Si(110) with a single fluorine atom chemisorbed on each first-layer silicon atom, etch step (*Si)(*SiF)2SiF + NH3(g) → (*Si)(*SiF)2Si(NH2) + HF(g) (NH3 replacing F), cell area 1.25 nm² by HSE06-D3(BJ)//r²SCAN+rVV10 (remark: not checked against measurements) → adsorption energy before reaction (negative if bound) -0.67 eV, reaction energy (from the separated reactants to the separated products) 0.37 eV, reaction energy (from the separated reactants to the adsorbed products, before desorption) 0.11 eV, desorption energy of the gaseous product 0.26 eV
a-SiO2 with an areal fluorine density of 4.1×10¹⁴ cm⁻², ligand transfer F* + B(CH3)3 → CH3* + BF(CH3)2, which hands CH3 to a top Si atom (originally bonded to 3 O and 1 F), 1.45 nm² supercell by ωB97M-V//r²SCAN+rVV10 (remark: not checked against measurements; one patch of a glass that a learned potential made; the surface is metastable, as it has a lower form) → adsorption energy before reaction (negative if bound) -0.50 eV, reaction energy (from the separated reactants to the separated products) -0.21 eV, reaction energy (from the separated reactants to the adsorbed products, before desorption) -0.70 eV, desorption energy of the gaseous product 0.49 eV
Ge(100)-(2×1):Cl with one Cl on each dimer atom, etch step (*Ge)2(*GeCl)GeCl + Cl2(g) → (*Ge)(*GeCl)GeCl2 + *GeCl (Cl2 breaking the Ge-Ge back bond), 1.28 nm² supercell by HSE06-D3(BJ)//r²SCAN+rVV10 (remark: not checked against measurements) → adsorption energy before reaction (negative if bound) -0.20 eV, reaction energy (from the separated reactants to the product) -1.41 eV
clean (11-20)-oriented InN surface, reaction Ga(CH3)3(g) → Ga(CH3)2* + CH3* (dissociative adsorption; Ga(CH3)2 goes to the N atom and CH3 to the In atom) at two bonded surface atoms (bare In and bare N), 1.40 nm² supercell by HSE06-D3(BJ)//r²SCAN+rVV10 (remark: not checked against measurements) → adsorption energy before reaction (negative if bound) -2.07 eV, reaction energy (from the separated reactants to the product) -2.36 eV
otherwise clean GaN(10-10) with one Si placed in the nearest top site of like kind that is not bonded to the site, reaction NH3(g) + CH3* → NH2* + CH4(g) (exchange with a surface group; the molecule's H atom bonds to the surface group's C atom, and the rest of the molecule stays on the surface) at a surface Ga atom, neighbouring N site occupied by H, cell area 1.32 nm² by rev-vdW-DF2//r²SCAN+rVV10 (remark: not checked against measurements) → adsorption energy before reaction (negative if bound) -1.86 eV, reaction energy (from the separated reactants to the separated products) -1.07 eV, reaction energy (from the separated reactants to the adsorbed products, before desorption) -1.27 eV, desorption energy of the gaseous product 0.20 eV
Si0.5Ge0.5(100)-(2×1):H surface (one H per dimer atom), reaction Si-H* + ZrCp(NMe2)3 → Si-Zr(C5H5)(NMe2)2* + HNMe2 (ligand exchange on a hydrogen-ended surface), 1.22 nm² supercell by ωB97M-V//r²SCAN+rVV10 (remark: not checked against measurements; one random arrangement of the alloy) → adsorption energy before reaction (negative if bound) -0.80 eV, reaction energy (from the separated reactants to the separated products) -0.39 eV, reaction energy (from the separated reactants to the adsorbed products, before desorption) -0.92 eV, desorption energy of the gaseous product 0.53 eV
β-Si3N4(0001) with NH2 and NH coverages of 6.0 and 6.0 nm⁻², etch step (*N)2(*NH)Si(SH) + HF(g) → (*N)2(*NH)SiF + H2S(g) (HF replacing SH), cell area 1.50 nm² by HSE06-D3(BJ)//r²SCAN+rVV10 (remark: not checked against measurements) → adsorption energy before reaction (negative if bound) -0.68 eV
bare diamond(100), with symmetric dimers (2×1), etch step CHF3(g) → CF2 (near the surface, with no covalent bond to it) + F (on 1 C) + H (on 1 C) (CHF3 breaking its C-F bond), 1.01 nm² cell by r²SCAN+rVV10 (remark: not checked against measurements; r2SCAN+rVV10's magnetism here may be an artefact) → adsorption energy before reaction (negative if bound) -0.28 eV, reaction energy (from the separated reactants to the product) -0.70 eV
hydroxyl-terminated hexagonal La2O3(0001) with a surface OH density of 10.0 nm⁻², reaction O-H* + Ti(NMe2)4 → O-Ti(NMe2)3* + HNMe2 (first ligand exchange), 1.20 nm² supercell by r²SCAN+rVV10 (remark: not checked against measurements) → adsorption energy before reaction (negative if bound) -1.38 eV, reaction energy (from the separated reactants to the separated products) -1.64 eV, reaction energy (from the separated reactants to the separated products, at the best site found) -1.91 eV, reaction energy (from the separated reactants to the adsorbed products, before desorption) -1.94 eV, desorption energy of the gaseous product 0.29 eV
hydroxylated m-ZrO2(-111) (4.5 bridging OH nm⁻²), reaction O-H* + ZrBr4 → O-ZrBr3* + HBr (first ligand exchange), 1.33 nm² supercell by ωB97M-V//r²SCAN+rVV10 (remark: not checked against measurements) → adsorption energy before reaction (negative if bound) -3.43 eV, reaction energy (from the separated reactants to the separated products) -2.23 eV, reaction energy (from the separated reactants to the adsorbed products, before desorption) -2.92 eV, desorption energy of the gaseous product 0.69 eV
hydroxylated α-Al2O3(0001), with 15.3 bridging OH per nm², reaction O-Ti(OiPr)3* + H2O → O-Ti(OH)(OiPr)2* + iPrOH (co-reactant's ligand exchange; following O-H* + Ti(OiPr)4 → O-Ti(OiPr)3* + iPrOH; the grafted Ti is bonded to one O and two OH of the surface), cell area 1.37 nm² by RPBE//r²SCAN+rVV10 (remark: not checked against measurements) → adsorption energy before reaction (negative if bound) -0.25 eV, reaction energy (from the separated reactants to the separated products) -0.20 eV, reaction energy (from the separated reactants to the separated products, at the best site found) -0.30 eV, reaction energy (from the separated reactants to the adsorbed products, before desorption) 0.02 eV, desorption energy of the gaseous product -0.22 eV